DFT results

Ni2SbTe2 (P63/mmc) by r²SCAN+rVV10 → color coordinate L* 80, color coordinate a* 1, CIELAB b* 0.00, C* (CIELAB color) 1
monoclinic PdTeSe2 (P2/c) by DFT-r2SCAN → color coordinate L* 84, color coordinate a* -2, CIELAB b* 4, C* (CIELAB color) 4
Ta2Ga (I4/mcm) by DFT-r2SCAN → color coordinate L* 77, color coordinate a* 1, CIELAB b* 1, C* (CIELAB color) 1
tetragonal In4BiTe3 (I4/mmm) by r²SCAN+rVV10 → color coordinate L* 78, color coordinate a* -1, CIELAB b* -7, C* (CIELAB color) 7
monoclinic Al8Pd3Ca3 (C2/m) by DFT-r2SCAN → color coordinate L* 82, color coordinate a* -1, CIELAB b* 5, C* (CIELAB color) 5
cubic AuCuLaCa (F-43m) by DFT-r2SCAN → color coordinate L* 75, color coordinate a* 2, CIELAB b* 6, C* (CIELAB color) 7
TiZnSn (Amm2) by DFT-r2SCAN → color coordinate L* 77, color coordinate a* 1, CIELAB b* 6, C* (CIELAB color) 6
LaNi2Ge (R-3m) by DFT-r2SCAN → color coordinate L* 77, color coordinate a* 2, CIELAB b* 5, C* (CIELAB color) 6